First-principles data

Sr4Ag2N in I4/mmm by PBEsol → lowest optical phonon frequency at Γ (imaginary shown as negative) 54.08 cm-1, ab-plane electron-phonon resistivity at 300 K 28.17 micro-ohm cm, phonon resistivity ρ$_{ph}$ parallel to c at T = 300 K 43.58 micro-ohm cm, electron-phonon coupling constant λ 0.231, mean free path of electrons at 300 K 10.61 nm
InCu$_{3}$Pd$_{2}$ in P-62m by PBEsol → lowest optical phonon frequency at Γ (imaginary shown as negative) 80.13 cm-1, ab-plane electron-phonon resistivity at 300 K 5.346 micro-ohm cm, phonon resistivity ρ$_{ph}$ parallel to c at T = 300 K 5.253 micro-ohm cm, electron-phonon coupling constant λ 0.233, mean free path of electrons at 300 K 16.91 nm
Ag$_{2}$Sc$_{3}$Mg in P4/mmm by r2SCAN → lowest optical phonon frequency at Γ (imaginary shown as negative) 73.67 cm-1
Au$_{3}$Pt in C2/m, +2.4% (001) biaxial strain by EAM (force field) → lowest optical phonon frequency at Γ (imaginary shown as negative) 35.08 cm-1
TaCo2B2 in I4/mmm, -2.25% biaxial strain in the (110) plane by SevenNet-l3i5 (machine-learned potential) → lowest optical phonon frequency at Γ (imaginary shown as negative) 138.1 cm-1
PbBrI in R-3m, +2% biaxial strain in (0001), no Poisson relaxation by rVV10 → lowest optical phonon frequency at Γ (imaginary shown as negative) 16.39 cm-1
Mg2SiGeO6 in C2/m by PBEsol → lowest optical phonon frequency at Γ (imaginary shown as negative) 151.7 cm-1, mean electronic dielectric constant ε$_{∞}$ 3.715, directionally averaged long-wavelength refractive index 1.927
Al$_{3}$WHf$_{2}$ in R-3m by PBEsol → lowest optical phonon frequency at Γ (imaginary shown as negative) 97.84 cm-1, ab-plane electron-phonon resistivity at 300 K 58.71 micro-ohm cm, phonon resistivity ρ$_{ph}$ parallel to c at T = 300 K 24.46 micro-ohm cm, electron-phonon coupling constant λ 0.465, mean free path of electrons at 300 K 3.944 nm
NiPtMo$_{2}$ in Pmm2 by r2SCAN → lowest optical phonon frequency at Γ (imaginary shown as negative) 108.5 cm-1
PbThRb$_{2}$SeS$_{3}$ in Pm by r2SCAN → lowest optical phonon frequency at Γ (imaginary shown as negative) 38.21 cm-1, mean electronic dielectric constant ε$_{∞}$ 5.106, directionally averaged long-wavelength refractive index 2.260
Au$_{4}$Ti in I4/m, +2.4% (110) biaxial strain by EAM (force field) → lowest optical phonon frequency at Γ (imaginary shown as negative) 68.84 cm-1
In3AlAs3Sb in R3m by PBEsol → lowest optical phonon frequency at Γ (imaginary shown as negative) 30.99 cm-1, direction-averaged lattice contribution to the thermal conductivity at 300 K 9.151 W/(m·K), lattice contribution to the thermal conductivity normal to the c axis at 300 K 10.65 W/(m·K), mean κ$_{lat}$ of the monoisotopic crystal at T = 300 K 9.171 W/(m·K)